Q: What does DFT-r2SCAN give for TiNdGe (space group P4/nmm)?
A: The enthalpy of formation is -0.8 eV per atom.

Task: estimate the r2SCAN+rVV10 result for YSbO₃ (space group P2₁/c).
Answer: enthalpy of formation -2.7 eV per atom

Task: estimate the r2SCAN+rVV10 result for CsAsO₂ (space group Pbcm).
Answer: enthalpy of formation -1.7 eV per atom

Task: estimate the r2SCAN+rVV10 result for AlCa₂SiI (space group R3m).
Answer: enthalpy of formation -0.9 eV per atom

Q: What does vdW-DF-cx give for Bi₂Pb₄Se (space group R3̄m)?
A: The enthalpy of formation is -0.1 eV per atom.

Task: estimate the DFT-r2SCAN result for In₃LaO₆ (space group R3̄).
Answer: enthalpy of formation -2.2 eV per atom

Q: What does r2SCAN+rVV10 give for ZrInSe₂ (space group R3̄m)?
A: The enthalpy of formation is -1.1 eV per atom.

Task: estimate the DFT-r2SCAN result for Cd₂P₂O₇ (space group C2/m).
Answer: enthalpy of formation -2.1 eV per atom

Task: estimate the DFT-r2SCAN result for HgNa₂F₄ (space group Fd3̄m).
Answer: enthalpy of formation -2.3 eV per atom

Q: What does r2SCAN+U give for NiCdO₂ (space group R3̄m)?
A: The enthalpy of formation is -1.2 eV per atom.

Task: estimate the DFT-r2SCAN result for Co₈S₉Cl₆₀ (space group P3).
Answer: enthalpy of formation -0.5 eV per atom

Task: estimate the r2SCAN+rVV10 result for SnTl₄S₃ (space group P4/ncc).
Answer: enthalpy of formation -0.4 eV per atom

Task: estimate the r2SCAN+rVV10 result for vacancy-ordered double perovskite Rb2TiCl6 (space group Fm-3m).
Answer: enthalpy of formation -2.2 eV per atom
As measured, Rb2TiCl6 (Fm-3m) has a formation enthalpy of -1767 kJ/mol.

Task: estimate the r2SCAN+rVV10 result for SrCaGa6 (space group Imm2).
Answer: enthalpy of formation -0.5 eV per atom

Q: What does r2SCAN+rVV10 give for RbKCeTeO6 (space group F-43m)?
A: The enthalpy of formation is -2.3 eV per atom.

Q: What does DFT-r2SCAN give for Sr₃Li₃H₇F₂ (space group P4/mmm)?
A: The enthalpy of formation is -1.3 eV per atom.

Task: estimate the optB86b-vdW result for Os₂LaSiP (space group I4mm).
Answer: enthalpy of formation -0.8 eV per atom

Task: estimate the DFT-r2SCAN result for IrMg₂H₃ (space group Fmm2).
Answer: enthalpy of formation -0.3 eV per atom

Task: estimate the rev-vdW-DF2 result for Na2PdBr6 (space group P-31m).
Answer: enthalpy of formation -0.7 eV per atom

Task: estimate the DFT-r2SCAN result for Rh₂MgP (space group Fm3̄m).
Answer: enthalpy of formation -0.4 eV per atom

Q: What does DFT-r2SCAN give for Bi₂RuZr₆ (space group P6̄2m)?
A: The enthalpy of formation is -0.4 eV per atom.

Task: estimate the DFT-r2SCAN result for Li₂MoO₆Te (space group R3).
Answer: enthalpy of formation -1.9 eV per atom

Task: estimate the r2SCAN+rVV10 result for 2H-WS2 (space group P63/mmc).
Answer: enthalpy of formation -0.9 eV per atom
Experimentally, WS2 (P63/mmc) has a formation enthalpy of -259.4 kJ/mol (hexagonal, 298 K).

Task: estimate the DFT-r2SCAN result for TlPdRbP₂ (space group Cmcm).
Answer: enthalpy of formation -0.4 eV per atom

Q: What does DFT-r2SCAN give for LiScSiAs (space group P4/nmm)?
A: The enthalpy of formation is -0.8 eV per atom.

Q: What does DFT-r2SCAN give for Zn₂Ca (space group Imma)?
A: The enthalpy of formation is -0.3 eV per atom.
Experimentally, it has a formation enthalpy of -22.5 kcal/mol (298 K).

Q: What does r2SCAN+rVV10 give for 1T-PtSe2 (space group P-3m1)?
A: The enthalpy of formation is -0.4 eV per atom.

Task: estimate the DFT-HSE06 result for AgRbCl₂ (space group Cmcm).
Answer: enthalpy of formation -1.4 eV per atom

Task: estimate the DFT-PBEsol result for Pd₂IrLi₃ (space group P6̄m2).
Answer: enthalpy of formation -0.3 eV per atom

Task: estimate the DFT-r2SCAN result for Hf3ZrN4 (space group Pm-3m).
Answer: enthalpy of formation -1.9 eV per atom

Q: What does DFT-r2SCAN give for ZnLuPO (space group P4/nmm)?
A: The enthalpy of formation is -2.0 eV per atom.

Q: What does DFT-r2SCAN give for Be₂Co (space group I4/mmm)?
A: The enthalpy of formation is -0.2 eV per atom.